Calculated properties

HSE06 on r2SCAN geometries predicts that an O atom (bonded to 1 In, 1 Ga and 1 Zn at 1.82 to 2.12 Å) in amorphous mixed oxide of indium, gallium and zinc in the atomic proportions 2:1:2 (pristine, quenched model 7) (remark: such values missed their lab check; a learned potential made the glass) has a quadrupole coupling C_Q of ¹⁷O of 5.54 MHz.